DFT results

| Formula | Space group | Case | Theory | Remark | Result |
|---|---|---|---|---|---|
| tetragonal (P42/nmc) ZrO₂ doped with 18.8 at.% Ti (cation basis) | - | fully relaxed, single Zr₂₆Ti₆O₆₄ SQS | r2SCAN+rVV10 | the tetragonal cell is distorted, and is tetragonal only on average | volume per cation site 33.29 Å³ |
| amorphous InGaZnO4 of low density (5.24 g/cm³) | - | Ga atom (bonded to 4 O at 1.79 to 1.86 Å), defect-free, quenched sample 6 | r2SCAN with semicore states | such values missed their lab check; a learned potential made the glass | ⁷¹Ga QCC (C_Q) 14.8 MHz |
| alpha-quartz SiO₂ | - | Nb atom occupying a Si lattice site (NbSi), charge -1, spin 1, about C2 symmetry, nucleus: Nb with 4 O at 1.97 to 2.02 Å, part of the defect and with the most spin | r2SCAN on HSE06 geometries | transition-metal guests' couplings missed their lab check; much of the isotropic part may be the PAW potential's error; the PAW potential put a test molecule's isotropic part far off; the orbital term is left out, and may be large; in a test radical the isotropic part was over 25% off the all-electron value | A_iso(⁹³Nb) 22.6 MHz |
| bare monoclinic HfO2(001) | - | etch step *HfF2 + HF(g) → *HfF2-F + H (on 1 O) (HF splitting its H-F bond; once the site has reacted with 2 HF), 1.06 nm² cell | r2SCAN+rVV10 | the saddle covers only a later part of the step; the saddle may be that of another motion; the surface is metastable, as it has a lower form | hafnium-fluorine distance in the transition-state geometry, for the bond that forms 2.21 Å; fluorine-hydrogen distance in the transition-state geometry, for the bond that breaks 1.63 Å; lower bound on the barrier's imaginary frequency along the reaction coordinate at the transition state 157 cm-1 |
| silicon (100)-(2×1) with a single hydrogen on each dimer atom | - | etch step (*Ge)2(*GeH)SiF + HF(g) → (*Ge)(*GeH)SiF2 + *GeH (HF breaking the Si-Ge back bond; Ge in place of three of the site's Si neighbours), 1.18 nm² surface cell | r2SCAN+rVV10 | - | zero-point energy correction to the activation barrier, relative to the adsorbed state -0.12 eV; ZPE correction to ETS (referenced to separated reactants) -0.05 eV; zero-point correction to the adsorption energy before reaction 0.07 eV; change in zero-point energy from the separated reactants to the product 0.01 eV |
| amorphous Si3N4 with 4.3 NH2 and 4.3 NH per nm² | - | reaction N-H* + HfCl4 → N-HfCl3* + HCl at a full inhibitor layer of 2,2,6,6-tetramethyl-3,5-heptanedione (enol) (bound by Hthd + NH2* → C11H19O2* + NH3; 1.7 per nm²), less one molecule per cell,, 1.16 nm² cell | optB88-vdW//r2SCAN+rVV10 | not checked against measurements; its edge-sharing tetrahedra may be unusually reactive; one patch of a glass that a learned potential made; the reference layer relaxed to a lower form; the slab has a lower form | ETS − E(separated reactants) -0.81 eV; ETS − EIS, with the adsorbed state as initial state (IS) 1.19 eV; change in transition-state energy due to the inhibitor (inhibited − uninhibited, most favorable site on each) 0.42 eV; ΔE, separated reactants → adsorbed products -1.12 eV; ΔE, separated reactants → separated products -0.64 eV |
| adsorbed NH on Si-terminated PtSi(011), with lattice axes ordered b < a < c | - | surface cell area 1.58 nm² | rev-vdW-DF2 | not checked against measurements; the surface itself rearranges | mean energy of formation per adsorbate from NH₃(g) and H₂(g) at 0.6 per nm² 0.24 eV; mean energy of formation per adsorbate from NH₃(g) and H₂(g) at 7.6 per nm² 0.21 eV |
| surface reaction AlF₃_ads → AlF₂_ads + F_ads on single-crystal Mo(111) | - | - | r2SCAN+rVV10//rev-vdW-DF2 | this method puts whole depositions too far uphill | reaction energy at infinite separation of the adsorbed species 0.73 eV |
| cerium-doped HfO₂, monoclinic P21/c polymorph, 6.25% cation-site doping | - | coherent with the (001) plane of the polar phase at +1% biaxial strain, in its own most stable orientation, one SQS supercell (Hf₃₀Ce₂O₆₄) | r2SCAN+rVV10 | - | ρ 9.900 g/cm3; ω_eff of the polar phonons 329 cm-1 |
| SrTiO₃-based perovskite alloy with 1 Ga on the Ti sublattice and 1 F on the O sublattice per 4 formula units | - | most stable configuration found, stress-free, Pm symmetry, pseudocubic setting (a ≤ b ≤ c) | r2SCAN+rVV10 | not checked against measurements | unit cell parameter a 3.872 Å; b-axis lattice constant 3.888 Å; lattice parameter c 3.939 Å; volume per formula unit 59.29 Å³; average M–X–M angle between connected octahedra 171.2 deg |
| dissociative electron attachment to gas-phase GeClBr₂ yielding Br⁻ and GeClBr | - | - | CCSD(T)//ωB97X-D3(BJ) | not checked against measurements | thermochemical onset at 0 K -1.89 eV |
| gas-phase ion-pair formation e⁻ + SeH(vinyl) → Se(vinyl)⁺ (rearranged) + H⁻ + e⁻ | - | - | ωB97M-V//ωB97X-D3(BJ) | not checked against measurements; a ground state's spin is unsure | thermochemical onset at 0 K 10.84 eV |
| Ru(0001) surface with a monolayer of hydrogen adsorbed at fcc hollow sites | - | C atom (in C7H20NSi, which has no bond to the surface; bonded to 3 H and C; one of 2 alike) of reacted SiMe3(NEt2) (turned into C7H20NSi (with H from the slab, with no bond to the surface)), at a coverage of 0.99/nm² | r2SCAN ΔSCF on r2SCAN+rVV10 geometries | not checked against measurements; other products may be lower | initial-state part of the C 1s shift (relative to C bonded to 3 H and C in gaseous SiMe3(NEt2), after adding the adsorbate-free surface's work function) 2.50 eV |
| freestanding (011)-oriented monoclinic Hf₀.₅Zr₀.₅O₂ (P21/c) thin film with a thickness of 8 cation layers | - | Hf and Zr ordered in alternating planes, 2 × (O → 2 F) per face per 38 Å² surface cell | r2SCAN+rVV10 | not checked against measurements | average bond length in cation layer 1 from the surface (averaged over both surfaces) 2.059 Å; average bond length in cation layer 2 from the surface (averaged over both surfaces) 2.120 Å; average bond length in cation layer 3 from the surface (averaged over both surfaces) 2.130 Å; average bond length in cation layer 4 from the surface (averaged over both surfaces) 2.131 Å |
| amorphous indium-gallium oxide (1:5 In:Ga) | - | O atom (neighbours Ga at 1.89 Å (which has 4 O), In at 2.20 Å (5 O), In at 2.27 Å (6 O), In at 2.34 Å (6 O); 3.32 Å from the defect) at an O vacancy holding one H (charge 0; as H on metal; the missing O was bonded to 1 In and 2 Ga; nearest metals Ga at 1.9 Å, In at 2.1 Å, Ga at 2.1 Å, Ga at 3.1 Å and Ga at 3.6 Å) | HSE06 on r2SCAN geometries | a learned potential made the glass; this form is never the stable one in HSE06 | local s spin magnetization inside the PAW sphere 0.007 electrons; atomic p spin population (PAW sphere) 0.043 electrons |
| Y–Gd co-doped polar o-phase Hf₀.₅Zr₀.₅O₂ (Pca2_1) with Y on 6.25% and Gd on 6.25% of cation sites, compensated by vacancies on 3.12% of O sites | - | mechanically free, single Hf₁₄Zr₁₄Y₂Gd₂O₆₂ SQS, monodomain, long axis as 1, polarization as 3, sign of P taken from the fluorite reference | DFT-LDA | not checked against measurements | d33 -2.1 pm/V; d31 4.1 pm/V; d32 -3.8 pm/V; d15 4.6 pm/V; d24 13.5 pm/V; clamped-film piezoelectric coefficient d33,f along c -2.12 pm/V |
| Rh | Fm-3m | C trapped at a vacancy, C next to 5 Rh | RPBE on rescaled r2SCAN geometries | not checked against measurements | interstitial C–vacancy binding energy without zero-point correction (positive = attractive) 0.42 eV; C–vacancy binding energy (relative to interstitial C, positive for attraction, with r2SCAN ZPE correction) 0.43 eV |
| an isolated pair of neutral Al and Xe atoms | - | lowest electronic state found, relative to the separate atoms | scalar-relativistic CCSD(T) | not checked against measurements | interaction energy at a separation of 3.25 Å 0.056 eV; interaction energy at a separation of 3.5 Å -0.003 eV |
| amorphous gallium-zinc oxide (2:1 Ga:Zn) | - | Zn atom (bonded to 4 O; to 5 O without the defect; 2.61 Å from the defect) at an O vacancy (charge 0; the missing O was bonded to 2 Ga and 2 Zn; nearest metals Ga at 1.4 Å, Ga at 1.6 Å, Zn at 2.1 Å, Zn at 2.6 Å and Ga at 3.4 Å) | LAK on r2SCAN geometries | such values missed their lab check; a learned potential made the glass | nuclear quadrupole coupling constant C_Q of ⁶⁷Zn -28.6 MHz |
| amorphous In-Zn oxide (In:Zn = 1:5) | - | O atom (bonded to 1 In and 3 Zn; 3.23 Å from the defect) at an O vacancy (charge 0; the missing O was bonded to 1 In and 3 Zn; nearest metals Zn at 1.7 Å, Zn at 1.8 Å, Zn at 2.1 Å, In at 2.2 Å and Zn at 2.9 Å) | HSE06 on r2SCAN geometries | such values missed their lab check; a learned potential made the glass; it may ionize in a larger cell | oxygen-17 quadrupolar coupling C_Q -1.43 MHz |
| amorphous Al2O3 with 7.2 OH per nm² | - | band of the bend of OH bonded to Al (mixed with the Al-O stretch of OH bonded to Al; the higher in wavenumber of 2 such; 2 modes per cell), 1.1 nm² cell | DFT (PBEsol) | such values missed their lab check in r2SCAN+rVV10; one small patch, and a learned potential made the glass | harmonic freq. (intensity-weighted avg.) 731 cm-1 |
| fluorinated β-Ga₂O₃(010) with 11.6 F/nm² | - | reaction Ga(SCH3)3* → Ga vacancy + Ga(SCH3)3(g) at a top Ga atom (originally bonded to 3 F and 2 O), 1.37 nm² surface cell | r2SCAN+rVV10 | not checked against measurements; a state may be metastable; the surface is metastable, as it has a lower form | E_des(etch product) 5.31 eV |
| bare GaN(10-10) | - | surface Ga atom (bonded to 3 N, and to Cl of the adsorbate; 0.1 Å below the adsorbate-free surface's top heavy atom) beside reacted SiH2Cl2 (split into ClH2Si (on Ga and N) and Cl (on Ga)), coverage 1.01 per nm² | r2SCAN ΔSCF on r2SCAN+rVV10 geometries | its lab check passed, but had no case like this; other products may be lower | ΔBE(Ga 2p3/2) vs. the substrate peak 0.44 eV; initial-state contribution to the Ga 2p3/2 core-level shift relative to the substrate peak 0.34 eV; relaxation contribution to the Ga 2p3/2 chemical shift with respect to the substrate peak 0.10 eV |
| a Si dangling bond (backed by two C and one N) near the interface of nitrided SiO2 on 4H-SiC(11-20) | - | 0.6 Å into the 4H-SiC from interface 1, total charge 0, reaction: Si-H → bare Si + H on a nearby anion | r2SCAN + harmonic transition-state theory | one path at one site in one model; only H's modes are counted; no tunnelling; the same calculation in HSE06 missed its lab check | KIE (kH/kD) of the forward reaction at 125 °C 2.1; KIE (kH/kD) of the forward reaction at 400 °C 1.7 |
| Si-terminated bare CoSi₂(111) surface (outermost trilayer Si-Co-Si) | - | Si atom (in ClHSi; bonded to H and Cl, and to Co and Si of the surface) of reacted SiH2Cl2 (split into ClH2Si (on Co and Si) and Cl (on Co and Si)), at a coverage of 0.91/nm² | RPBE ΔSCF on r2SCAN+rVV10 geometries | its lab check passed, but had no case like this; other products may be lower | EB(Si 2p3/2) (EF = 0, calibrated to one experimental line) 100.58 eV; ΔBE(Si 2p3/2) vs. the substrate peak 1.09 eV |